DFT results

| compound | symmetry | system | method | remark | surface energy γ [J m⁻²] |
|---|---|---|---|---|---|
| CCsN (010) | Amm2 | film thickness 11.5 Å | r²SCAN | - | 0.16 |
| ordered In0.5Al0.5N (11-20) | P3m1 | film thickness 6.6 Å | PET-OMat-S (machine-learned potential) | - | 1.35 |
| AlLi2O4V (100) | Pmmn | film thickness 6.0 Å | CHGNet 0.3.0 (machine-learned potential) | - | 0.40 |
| CuAu-I-type MnPt (110) | - | film thickness 10.1 Å | r²SCAN | not the ground state | 1.84 |
| NiAl2 | P21/m | (010) surface, 4.2 Å film | GGA-PBE | - | 1.38 |
| CoFe2 (010) | Fmmm | film thickness 6.0 Å | GGA-PBEsol | - | 2.71 |
| NiSi2Zr (100) | Pmn2_1 | film thickness 7.7 Å | GGA-PBE | doubtful: it includes the strain energy of another functional's geometry | 1.30 |
| PtRh (11-20) | R-3m | film thickness 8.2 Å | GGA-PBEsol | - | 2.55 |